First-principles data

amorphous InGaZnO$_4$, Ga atom (bonded to 4 O; 3.57 Å from the defect) at an O vacancy holding two H (charge +2; as one H on metal and a hydroxyl; the missing O was bonded to 3 In and 1 Zn; nearest metals In at 1.8 Å, Zn at 2.0 Å, In at 2.4 Å, In at 2.6 Å and Ga at 3.5 Å)
functional: HSE06 on r2SCAN geometries
remark: such values missed their lab check; a learned potential made the glass; includes a lasting rearrangement of the glass
quadrupole coupling C_Q of ⁷¹Ga: -13.6 MHz